Simulation summary

LAK on r2SCAN geometries run on low-density non-crystalline InGaZnO₄ (mass density 5.53 g/cm³), O atom (bonded to 2 Ga and 1 Zn at 1.83 to 2.06 Å), pristine structure from quench run 8 (remark: such values missed their lab check; a learned potential made the glass) finished: C_Q(¹⁷O) = 4.56 MHz